Within r²SCAN+rVV10, C₈H₁₃NO₃S [P2₁, #4] is found to have an electron density of states mass of 1.3 m_e, an effective density of conduction states at 300 K of 3.8e+19 per cm³, a distance to the next conduction band of 0.36 eV, a hole mass of 21 m_e, a hole density of states mass of 14 m_e and an effective density of valence states at 300 K of 1.4e+21 per cm³.
Ag₆Mo₂O₇ClF₃ [P3m1, #156] was studied in r2SCAN, where its electron density of states mass equals 0.87 m_e, its effective density of conduction states at 300 K equals 2e+19 per cm³, its distance to the next conduction band equals 0.51 eV, its hole mass equals 2.2 m_e, its hole density of states mass equals 3.7 m_e and its effective density of valence states at 300 K equals 1.8e+20 per cm³.
Within r²SCAN+rVV10, KCuMgSe₂ [P2/c, #13] is found to have an electron density of states mass of 0.75 m_e, an effective density of conduction states at 300 K of 1.6e+19 per cm³, a distance to the next conduction band of 0.15 eV, a hole mass of 1.7 m_e, a hole density of states mass of 2.7 m_e and an effective density of valence states at 300 K of 1.1e+20 per cm³.
Cs₂KIrO₆ [Fm3̄m, #225] was studied in r2SCAN, where its electron density of states mass equals 2.7 m_e, its effective density of conduction states at 300 K equals 1.1e+20 per cm³, its distance to the next conduction band equals 0.35 eV, its hole mass equals 7.8 m_e, its hole density of states mass equals 21 m_e and its effective density of valence states at 300 K equals 2.3e+21 per cm³.
Within r2SCAN, K₄Pa₃NpO₁₂ [Im3̄m, #229] is found to have an electron density of states mass of 28 m_e, an effective density of conduction states at 300 K of 3.8e+21 per cm³, a distance to the next conduction band of its spin of 0.00 eV, a hole density of states mass of 17 m_e, an effective density of valence states at 300 K of 1.8e+21 per cm³ and a distance to the next valence band of its spin of 0.49 eV.
Within r²SCAN+rVV10, ordered RbBr₀.₂Cl₀.₈ [C2/m, #12] is found to have an electron density of states mass of 0.42 m_e, an effective density of conduction states at 300 K of 6.8e+18 per cm³, a distance to the next conduction band of 1.54 eV, a hole mass of 5.0 m_e, a hole density of states mass of 6.6 m_e and an effective density of valence states at 300 K of 4.3e+20 per cm³.
Rb₂Al₂O(AsO₄)₂ [P1̄, #2] was studied in r2SCAN, where its electron density of states mass equals 0.49 m_e, its effective density of conduction states at 300 K equals 8.7e+18 per cm³, its distance to the next conduction band equals 1.88 eV, its hole mass equals 8.3 m_e, its hole density of states mass equals 9.9 m_e and its effective density of valence states at 300 K equals 7.9e+20 per cm³.
Within r²SCAN+U, GdVF₆ [Fm3̄m, #225] is found to have an electron density of states mass of 4.1 m_e, an effective density of conduction states at 300 K of 2.1e+20 per cm³, a distance to the next conduction band of its spin of 1.51 eV, a distance to the conduction bottom of the other spin of 1.16 eV, a hole mass of 17 m_e and a hole density of states mass of 15 m_e.
Within r²SCAN+rVV10, ordered Mg₀.₅Cd₀.₅Te [I4̄2d, #122] is found to have an electron density of states mass of 0.16 m_e, an effective density of conduction states at 300 K of 1.6e+18 per cm³, a distance to the next conduction band of 0.81 eV, a hole mass of 0.77 m_e, a hole density of states mass of 2.2 m_e and an effective density of valence states at 300 K of 7.9e+19 per cm³.
TlRa₂BiO₆ [I4/m, #87] was studied in r2SCAN, where its electron density of states mass equals 1.2 m_e, its effective density of conduction states at 300 K equals 3.1e+19 per cm³, its hole mass equals 0.92 m_e, its hole density of states mass equals 5.3 m_e, its effective density of valence states at 300 K equals 3e+20 per cm³ and its distance to the next valence band equals 0.03 eV.
KCu₂InF₈ [I422, #97] was studied in r2SCAN, where its electron density of states mass equals 37 m_e, its effective density of conduction states at 300 K equals 5.7e+21 per cm³, its distance to the next conduction band of its spin equals 0.00 eV, its hole density of states mass equals 35 m_e, its effective density of valence states at 300 K equals 5.2e+21 per cm³ and its distance to the next valence band of its spin equals 0.00 eV.
Rb₂SrCr₂O₈ [R3̄m, #166] was studied in r2SCAN, where its electron density of states mass equals 7.9 m_e, its effective density of conduction states at 300 K equals 5.6e+20 per cm³, its distance to the next conduction band equals 0.11 eV, its hole mass equals 3.5 m_e, its hole density of states mass equals 5.1 m_e and its effective density of valence states at 300 K equals 2.9e+20 per cm³.
Within r²SCAN+U, CrGeNbO₆ [P4₂nm, #102] is found to have an electron density of states mass of 3.4 m_e, an effective density of conduction states at 300 K of 1.6e+20 per cm³, a distance to the next conduction band of its spin of 0.39 eV, a hole mass of 3.4 m_e, a hole density of states mass of 4.5 m_e and an effective density of valence states at 300 K of 2.4e+20 per cm³.
Within r²SCAN+rVV10, KAsBr₄ [C2/c, #15] is found to have an electron density of states mass of 2.5 m_e, an effective density of conduction states at 300 K of 9.7e+19 per cm³, a distance to the next conduction band of 0.09 eV, a hole mass of 2.0 m_e, a hole density of states mass of 2.9 m_e and an effective density of valence states at 300 K of 1.2e+20 per cm³.
Within r²SCAN+rVV10, zirconium dichloride (ZrCl₂) [P1̄, #2] is found to have an electron density of states mass of 6.5 m_e, an effective density of conduction states at 300 K of 4.1e+20 per cm³, a distance to the next conduction band of its spin of 0.35 eV, a hole mass of 3.5 m_e, a hole density of states mass of 5.0 m_e and an effective density of valence states at 300 K of 2.8e+20 per cm³.
Within r2SCAN, Ca₂Zn(PO₄)₂·2H₂O [P1̄, #2] is found to have an electron density of states mass of 0.48 m_e, an effective density of conduction states at 300 K of 8.4e+18 per cm³, a distance to the next conduction band of 1.47 eV, a hole mass of 2.6 m_e, a hole density of states mass of 2.7 m_e and an effective density of valence states at 300 K of 1.1e+20 per cm³.
ordered Rb₀.₅K₀.₅OH [I4/m, #87] was studied in r2SCAN, where its electron density of states mass equals 0.43 m_e, its effective density of conduction states at 300 K equals 7.1e+18 per cm³, its distance to the next conduction band equals 1.89 eV, its hole mass equals 13 m_e, its hole density of states mass equals 13 m_e and its effective density of valence states at 300 K equals 1.2e+21 per cm³.
Within r²SCAN+rVV10, RbSrDyCl₆ [P3̄1c, #163] is found to have an electron density of states mass of 7.8 m_e, an effective density of conduction states at 300 K of 5.5e+20 per cm³, a distance to the next conduction band of 0.00 eV, a hole mass of 8.7 m_e, a hole density of states mass of 16 m_e and an effective density of valence states at 300 K of 1.6e+21 per cm³.
Within r2SCAN, SrCa₂SnH₂ [Cmcm, #63] is found to have an electron density of states mass of 0.39 m_e, an effective density of conduction states at 300 K of 6.2e+18 per cm³, a distance to the next conduction band of 0.66 eV, a hole mass of 0.46 m_e, a hole density of states mass of 0.72 m_e and an effective density of valence states at 300 K of 1.5e+19 per cm³.
Ba₂BiPaS₆ [C2/m, #12] was studied in r²SCAN+rVV10, where its electron density of states mass equals 9.4 m_e, its effective density of conduction states at 300 K equals 7.2e+20 per cm³, its distance to the next conduction band equals 0.01 eV, its hole mass equals 2.8 m_e, its hole density of states mass equals 9.7 m_e and its effective density of valence states at 300 K equals 7.6e+20 per cm³.
Within r²SCAN+rVV10, Sr2BiBr [R-3m] is found to have an electron density of states mass of 0.22 m_e, an effective density of conduction states at 300 K of 2.6e+18 per cm³, a distance to the next conduction band of 1.60 eV, a hole mass of 1.3 m_e, a hole density of states mass of 1.9 m_e and an effective density of valence states at 300 K of 6.7e+19 per cm³.
Sr₃Mg₂Cu₂As₄ [P3̄m1, #164] was studied in r2SCAN, where its electron density of states mass equals 1.5 m_e, its effective density of conduction states at 300 K equals 4.4e+19 per cm³, its distance to the next conduction band equals 0.05 eV, its hole mass equals 0.31 m_e, its hole density of states mass equals 0.85 m_e and its effective density of valence states at 300 K equals 2e+19 per cm³.
Within r²SCAN+U, Na4Ni3Sb2O10 [C2/m] is found to have an electron density of states mass of 0.42 m_e, an effective density of conduction states at 300 K of 6.8e+18 per cm³, a distance to the next conduction band of its spin of 1.32 eV, a hole density of states mass of 16 m_e, an effective density of valence states at 300 K of 1.7e+21 per cm³ and a distance to the next valence band of its spin of 0.09 eV.
Mg₃Cr₂O₈ [C222₁, #20] was studied in r²SCAN+U, where its electron density of states mass equals 11 m_e, its effective density of conduction states at 300 K equals 8.7e+20 per cm³, its distance to the next conduction band of its spin equals 0.00 eV, its distance to the conduction bottom of the other spin equals 1.18 eV, its hole mass equals 15 m_e and its hole density of states mass equals 14 m_e.
ZnIn₂Se₂S₂ [C2, #5] was studied in r²SCAN+rVV10, where its electron density of states mass equals 0.18 m_e, its effective density of conduction states at 300 K equals 1.9e+18 per cm³, its distance to the next conduction band equals 1.39 eV, its hole mass equals 0.54 m_e, its hole density of states mass equals 0.97 m_e and its effective density of valence states at 300 K equals 2.4e+19 per cm³.
Sc2S3 [R-3c] was studied in r2SCAN, where its electron density of states mass equals 4.3 m_e, its effective density of conduction states at 300 K equals 2.2e+20 per cm³, its distance to the next conduction band equals 0.00 eV, its hole mass equals 0.72 m_e, its hole density of states mass equals 0.75 m_e and its effective density of valence states at 300 K equals 1.6e+19 per cm³.
Within r2SCAN, wurtz-stannite Li₂CdGeO₄ is found to have an electron density of states mass of 0.37 m_e, an effective density of conduction states at 300 K of 5.6e+18 per cm³, a distance to the next conduction band of 2.66 eV, a hole mass of 2.6 m_e, a hole density of states mass of 6.6 m_e and an effective density of valence states at 300 K of 4.2e+20 per cm³.
Within r2SCAN, Zn₂InRuO₆ [C2/c, #15] is found to have an electron density of states mass of 7.0 m_e, an effective density of conduction states at 300 K of 4.6e+20 per cm³, a distance to the next conduction band of its spin of 0.00 eV, a hole mass of 4.3 m_e, a hole density of states mass of 6.2 m_e and an effective density of valence states at 300 K of 3.9e+20 per cm³.
C₁₀H₁₃BrO₄S [P1̄, #2] was studied in r²SCAN+rVV10, where its electron density of states mass equals 6.5 m_e, its effective density of conduction states at 300 K equals 4.1e+20 per cm³, its distance to the next conduction band equals 0.01 eV, its hole mass equals 8.7 m_e, its hole density of states mass equals 7.1 m_e and its effective density of valence states at 300 K equals 4.8e+20 per cm³.
Na₃PuCl₈ [P2, #3] was studied in r²SCAN+rVV10, where its electron density of states mass equals 17 m_e, its effective density of conduction states at 300 K equals 1.8e+21 per cm³, its distance to the next conduction band of its spin equals 0.35 eV, its hole mass equals 18 m_e, its hole density of states mass equals 10 m_e and its effective density of valence states at 300 K equals 8e+20 per cm³.
Within r²SCAN+rVV10, RbNaPaBr₆ [P3̄1c, #163] is found to have an electron density of states mass of 18 m_e, an effective density of conduction states at 300 K of 1.9e+21 per cm³, a distance to the next conduction band of its spin of 0.00 eV, a distance to the conduction bottom of the other spin of 0.42 eV, a hole density of states mass of 23 m_e and an effective density of valence states at 300 K of 2.7e+21 per cm³.
Within r2SCAN, KPuSnF₆ [P3, #143] is found to have an electron density of states mass of 49 m_e, an effective density of conduction states at 300 K of 8.6e+21 per cm³, a distance to the next conduction band of its spin of 0.00 eV, a hole density of states mass of 20 m_e, an effective density of valence states at 300 K of 2.2e+21 per cm³ and a distance to the next valence band of its spin of 0.31 eV.